Computed values

We ran OFR2 on Ni5Ag2Sb (I4/mmm) and found that its mean density of states in a window of roughly ±0.2 eV centred on EF is 0.759 states/eV per atom.

We ran r²SCAN on Cr2W5 (No. 12) and found that its mean density of states in a window of roughly ±0.2 eV centred on EF is 0.467 states/eV per atom.

When sulvanite-type Cu3NbTe4 is calculated with SCAN, the mean density of states in a window of roughly ±0.2 eV centred on EF is 0.188 states/eV per atom.

We ran r²SCAN on WIrCu4 (F-43m) and found that its mean density of states in a window of roughly ±0.2 eV centred on EF is 0.570 states/eV per atom, its GH is 105.2 GPa, its Young's modulus (Voigt–Reuss–Hill average) is 276.7 GPa, its elastic modulus C11 is 407.9 GPa, its elastic modulus C12 is 170.4 GPa and its elastic modulus C44 is 97.03 GPa.

We ran rSCAN on Sc2InSe (No. 160) and found that its mean density of states in a window of roughly ±0.2 eV centred on EF is 0.625 states/eV per atom and its average Fermi velocity is 3.485 10⁵ m/s.

We ran PBEsol on Sc2Cu2Al (No. 71) and found that its mean density of states in a window of roughly ±0.2 eV centred on EF is 0.866 states/eV per atom, its GH is 31.80 GPa, its Young's modulus (Voigt–Reuss–Hill average) is 86.14 GPa, its Voigt-Reuss-Hill Poisson ratio ν_VRH is 0.354, its longitudinal wave speed cL in a polycrystal is 5.396 km s⁻¹ and its polycrystalline transverse sound velocity is 2.564 km s⁻¹.

We ran PBEsol on V2Nb3MoC4 (No. 156) and found that its mean density of states in a window of roughly ±0.2 eV centred on EF is 0.810 states/eV per atom, its spin polarization ratio near the Fermi energy is -1.88 % and its largest atomic spin magnetic moment is 0.193 μB.

We ran LDA on Ti2ZrS2Se4 (No. 156) and found that its mean density of states in a window of roughly ±0.2 eV centred on EF is 0.470 states/eV per atom.